{"compound": "AlB2-type HfB2", "space_group": "P6/mmm", "method": "PBEsol", "300 K lattice-scattering resistivity in the basal plane [uOhm cm]": 4.401, "dimensionless electron–phonon coupling λel-ph": 0.122, "electron MFP at 300 K [nm]": 49.18, "experimental value": "resistivity 11 μΩ cm"}
{"compound": "gold (Au)", "system": "biaxial ε∥ = +2%, (001) plane", "method": "PBEsol", "300 K lattice-scattering resistivity in the basal plane [uOhm cm]": 2.448, "ρc (phonon-limited, 300 K) [uOhm cm]": 2.404, "dimensionless electron–phonon coupling λel-ph": 0.169, "electron MFP at 300 K [nm]": 35.77, "experimental value": "unstrained Au (Fm-3m): resistivity 2.4 μΩ cm (300 K), electron–phonon coupling constant 0.13 (femtosecond pump-probe reflectivity); unstrained Au (fcc, Fm-3m): resistivity 2.2 μΩ cm (300 K)"}
{"compound": "WTaSi", "space_group": "P3m1", "system": "lattice fixed to that of TaNbSi", "method": "r2SCAN", "300 K lattice-scattering resistivity in the basal plane [uOhm cm]": 30.05, "ρc (phonon-limited, 300 K) [uOhm cm]": 30.12, "dimensionless electron–phonon coupling λel-ph": 0.824, "electron MFP at 300 K [nm]": 3.983}
{"compound": "Zn2Li3", "space_group": "R-3m", "method": "r2SCAN", "300 K lattice-scattering resistivity in the basal plane [uOhm cm]": 11.52, "ρc (phonon-limited, 300 K) [uOhm cm]": 30.59, "dimensionless electron–phonon coupling λel-ph": 0.526, "electron MFP at 300 K [nm]": 7.832}